First-principles data

(114) hafnium zirconate surface in I41/a, #88, terminated by 4 O, with HfZr beneath, from the bulk band edges
functional: DFT (r2SCAN)
ionization potential: 8.27 eV

CsMgCl3·6H2O in C2/c, (001) surface, ending in half a plane of CsCl2 over H, from the bulk band edges
functional: DFT (r2SCAN)
ionization potential: 7.18 eV

(10-1) Pr(HF)(BF4)2F surface in P21/m, #11, terminated by F (out of 4 F), with F (out of F2B), H, FB (out of F2B), 3 F (out of 4 F) and FB beneath, from the bulk band edges
functional: DFT (r2SCAN)
remark: 4f levels left out
ionization potential: 11.04 eV

(11-1) AgGaSeS surface in Cc, #9, Se-terminated, with Ga beneath, from the bulk band edges
functional: hybrid DFT (HSE06)
ionization potential: 6.20 eV

Sr4AlTaO8 in Cmmm, (101) surface, ending in Sr4AlTaO8 over Sr4AlTaO8, from the bulk band edges
functional: hybrid DFT (HSE06)
ionization potential: 5.16 eV

(20-1) Ba2Cd(BO3)2 surface in C2/m, #12, O-terminated, with B beneath, from the bulk band edges
functional: hybrid DFT (HSE06)
ionization potential: 7.01 eV

Ge8Se7S in P-1, (001) surface, ending in 4 Ge over Se3S, from the bulk band edges
functional: r2SCAN+rVV10
ionization potential: 4.88 eV

(103) BaLuCuFeO5 surface in P4mm, #99, O-terminated, with Cu, a half layer of O and LuO beneath, from the bulk band edges
functional: r2SCAN+U
ionization potential: 4.79 eV

(110) rutile cobaltous fluoride surface, F-terminated, with Co2F2 beneath, from the bulk band edges
functional: r2SCAN+U
ionization potential: 7.56 eV

(001) silicon ditelluride surface in I-42d, #122, terminated by 2 Te, with Si beneath, from the bulk band edges
functional: r2SCAN+rVV10
ionization potential: 5.43 eV

(100) Ca4As2S surface in I-42d, #122, terminated by a half layer of S, with 2 Ca beneath, from the bulk band edges
functional: hybrid DFT (HSE06)
ionization potential: 3.99 eV

(010) Mg(BF4)F surface in C2/c, #15, terminated by 2 F, with B beneath, from the bulk band edges
functional: hybrid DFT (HSE06)
ionization potential: 11.60 eV

(112) cristobalite-type boron orthophosphate surface, terminated by a half layer of O, with BP beneath, from the bulk band edges
functional: hybrid DFT (HSE06)
ionization potential: 12.29 eV

BaTa2O6 in Pmma, (001) surface, ending in half a plane of O over O, from the bulk band edges
functional: hybrid DFT (HSE06)
ionization potential: 7.72 eV

Ag2HgGeS4 in I-42m, (101) surface, ending in half a plane of Hg over S, from the bulk band edges
functional: hybrid DFT (HSE06)
ionization potential: 5.99 eV

SrS2 in I4/mcm, (100) surface, ending in S over Sr, from the bulk band edges
functional: hybrid DFT (HSE06)
ionization potential: 4.93 eV

Ca5(AsO4)3F in P-1, (100) surface, ending in half a plane of Ca over 2 O, O and Ca3As3O4F, from the bulk band edges
functional: hybrid DFT (HSE06)
ionization potential: 7.30 eV

SrPdO3 in C2221, (111) surface, ending in O over SrO, from the bulk band edges
functional: DFT (r2SCAN)
ionization potential: 5.13 eV

Mg4Nb2O9 in P-3c1, (0001) surface, ending in Mg over 3 O, from the bulk band edges
functional: DFT (r2SCAN)
ionization potential: 5.76 eV

(001) Hg3BeS4 surface in I-42m, #121, terminated by a half layer of Hg, with 2 S beneath, from the bulk band edges
functional: DFT (r2SCAN)
ionization potential: 5.63 eV

(110) LiCaUF8 surface in I-4, #82, F-terminated, with F and F beneath, from the bulk band edges
functional: r2SCAN+U
ionization potential: 8.68 eV

(001) strontium thiocyanate surface in C2/c, #15, N-terminated, with C beneath, from the bulk band edges
functional: hybrid DFT (HSE06)
ionization potential: 7.54 eV

(10-10) hexagonal digallium trisulfide surface, Ga-terminated, with Ga3S6 beneath, from the bulk band edges
functional: DFT (r2SCAN)
ionization potential: 6.07 eV

Ca2CuF8 in C2/m, (110) surface, ending in F over Ca, from the bulk band edges
functional: hybrid DFT (HSE06)
remark: The electron affinity lies outside the usual range, so it may be wrong
ionization potential: 8.85 eV

IrF5 in C2/c, (110) surface, ending in F over F and F, from the bulk band edges
functional: hybrid DFT (HSE06)
ionization potential: 9.84 eV

(10-12) barium aluminum borate difluoride surface in P-62c, #190, terminated by F (out of OF), with O (out of OF) and F beneath, from the bulk band edges
functional: hybrid DFT (HSE06)
ionization potential: 8.81 eV

(10-14) K4HgAs2 surface in R-3m, #166, K-terminated, with As beneath, from the bulk band edges
functional: r2SCAN+rVV10
ionization potential: 2.80 eV

(10-1) BiAl(BO3)2 surface in C2, #5, O-terminated, with O beneath, from the bulk band edges
functional: DFT (r2SCAN)
ionization potential: 8.55 eV

(001) Ba2P6O17 surface in P21, #4, terminated by a half layer of O, with O, a half layer of P, O, O, a half layer of O and O beneath, from the bulk band edges
functional: DFT (r2SCAN)
ionization potential: 8.66 eV

nickelpicromerite (K2Ni(SO4)2·6H2O), (10-2) face, terminated by a half layer of H, with a half layer of H and H beneath, from the bulk band edges
functional: hybrid DFT (HSE06)
ionization potential: 7.16 eV

(01-12) BaNi4O8 surface in R-3m, #166, O-terminated, with O and 2 Ni beneath, from the bulk band edges
functional: hybrid DFT (HSE06)
ionization potential: 6.79 eV

TiGeTe6 in C2/m, (40-1) surface, ending in Te over half a plane of Te, Te, half a plane of Te and Te, from the bulk band edges
functional: hybrid DFT (HSE06)
ionization potential: 4.94 eV